Calculated properties

1. Ce-doped InGaZnO4 (R3m, 11.1% of In sites substituted, 1.4×10²¹ cm⁻³), crystal with Ga and Zn in separate layers, periodic array of neutral dopants, at the undoped r2SCAN lattice, no spin-orbit coupling: LAK on r²SCAN geometries (remark: not checked against measurements; dopant states pin the Fermi level, so the carrier count is an estimate) mean energy of the third-lowest majority-spin Ce f level in the conduction band (above the valence band edge) 4.90 eV, bottom of the third-lowest majority-spin Ce f level in the conduction band (above the valence band edge) 4.88 eV, top of the third-lowest majority-spin Ce f level in the conduction band (above the valence band edge) 4.94 eV, filling of the third-lowest majority-spin Ce f level in the conduction band 0.0 %, share on Ce of the third-lowest majority-spin Ce f level in the conduction band 97 %